Computed values

At the r2SCAN level, monoclinic Hf2Sn (space group C2/m, No. 12) shows an average volume per atom of 22.0 Å^3/atom.

At the r²SCAN+U, scaled to measurement level, SrAs2O6 (space group P63/mcm) (ion: Mn2+, site: Sr) shows a r2SCAN+U-derived photon energy of Mn(II) emission of 2.34 eV.

At the r²SCAN+rVV10 level, triclinic Sm4(HO2)(SeO4)4(OH)3 (space group P1, No. 1) shows an average volume per atom of 13.3 Å^3/atom.

At the HSE06 level, hexagonal Ba2MgH6 (space group P63mc, No. 186) shows a calculated Eg of 3.94 eV.

At the r²SCAN+rVV10 level, the (10-14) surface of CsYO2 (space group R-3m) shows an E_surf of 0.59 J m⁻².

At the r²SCANh level, orthorhombic Li2BeSi2Te2Se4 (space group Fdd2, No. 43) shows a calculated Eg of 2.83 eV.

According to RPBE, a hexagonal Nb3Te4(10-10) slab (space group P63/m, No. 176) (slab: large) has a N adsorption energy (RPBE) of -1.67 eV.

According to r2SCAN, the (11-20) surface of Co5Ge (space group P-3m1) has an E_surf of 1.91 J m⁻².